| Formula | Space group | System | Method | Result |
|---|---|---|---|---|
| zinc blende InP | F-43m | In on the P site (In_P), Q = -1, S = 1/2, point group ~Cs | HSE06 | total spin population on the In atoms 0.65 electrons; total spin population on the P atoms 0.35 electrons |
| bixbyite In2O3 | - | Tc at the In position (Tc_In), charge state +3, total spin 1/2, In site with CN = 6 (avg. In–O 2.19 Å), point group ≈ C2 | HSE06 | total spin population on the In atoms 0.03 electrons; total spin population on the O atoms 0.20 electrons; total spin population on the Tc atoms 0.78 electrons |